Computed values

* a shorted capacitor of tetragonal (P4mm) PbTiO3 (001) between Ni-ended NiAl(001) electrodes, 16 cation planes thick, ending in TiO2 below and PbO above, CsCl-type NiAl strained to fit the film, abrupt single-domain model, polarized away from the top interface: r2SCAN+rVV10 (remark: not checked against measurements; carriers spilled into the film in r2SCAN+rVV10, so barriers and fields reflect a pinned band edge, not the interface) normalized out-of-plane polarization P/P_bulk in the middle of the film 67 %
* wurtzite Al0.67Sc0.33N(0001) capacitor with short-circuited Pt(111) electrodes, 8 cation planes, ordered alloy with zigzag minority-cation chains, fcc Pt in-plane strained to the film, abrupt interfaces and one domain, metal atoms of the top electrode's first plane replaced by Ti, polarization pointing into the film from the top interface: r2SCAN+rVV10 (remark: not checked against measurements; an electrode reconstructed) normalized out-of-plane polarization P/P_bulk in the middle of the film 108 %
* a shorted capacitor of polar (Pca21) HfO2 (001) between Mo(110) electrodes, 8 cation planes thick, bcc Mo strained to fit the film, abrupt single-domain model, polarization counted from cubic fluorite, with 1/2 H added for each outermost cation at its top interface, polarized away from the top interface: r2SCAN+rVV10 (remark: not checked against measurements) normalized out-of-plane polarization P/P_bulk in the middle of the film 108 %
* polar Pca2_1 Hf0.5Zr0.5O2(001) slab between the Ta faces of two TaN(111) electrodes shorted together, ordered-alloy film 8 cation planes thick, rock-salt TaN strained to match it, abrupt single-domain model, polarization from the cubic fluorite reference, 1/2 fewer O per outermost cation at the top interface, P pointing away from the top interface: r2SCAN+rVV10 (remark: not checked against measurements; an electrode reconstructed) normalized out-of-plane polarization P/P_bulk in the middle of the film 108 %
* a shorted capacitor of polar (Pca21) Hf0.5Zr0.5O2 (001) between Mo(110) electrodes, 8 cation planes thick, ordered alloy, bcc Mo strained to fit the film, abrupt single-domain model, polarization counted from cubic fluorite, with Al in place of the metal of the electrode's first plane at its top interface, polarized away from the top interface: r2SCAN+rVV10 (remark: not checked against measurements; an electrode reconstructed) normalized out-of-plane polarization P/P_bulk in the middle of the film 103 %
* RuAl(110)/Pca2_1-Hf0.5Zr0.5O2(001)/RuAl(110) heterostructure under short-circuit boundary conditions, 8 cation monolayers, ordered alloy, CsCl-type RuAl adapted to the film's in-plane lattice, sharp single-domain model, polarization taken relative to cubic fluorite, top interface with 1/2 additional H per outermost cation, polarization pointing from the bottom interface toward the top: r2SCAN+rVV10 (remark: not checked against measurements) normalized out-of-plane polarization P/P_bulk in the middle of the film 103 %
* wurtzite-phase Ga0.67Sc0.33N (0001) layer between two grounded Hf (0001) contacts, 8-cation-layer film, minority cations ordered in zigzag chains, hcp-Hf electrodes strained to the film lattice, monodomain: r2SCAN+rVV10 (remark: not checked against measurements; an interface reacted) normalized out-of-plane polarization P/P_bulk in the middle of the film 102 %
* short-circuited Pt(111)/Hf0.5Zr0.5O2(111)/Pt(111) capacitor with the film in the ferroelectric Pca2_1 phase, 6 cation planes thick, ordered alloy, fcc Pt strained to fit the film, abrupt single-domain model, polarization counted from cubic fluorite, with 1/2 N added for each outermost cation at its top interface, polarized toward the top interface: r2SCAN+rVV10 (remark: not checked against measurements; an electrode reconstructed) normalized out-of-plane polarization P/P_bulk in the middle of the film 91 %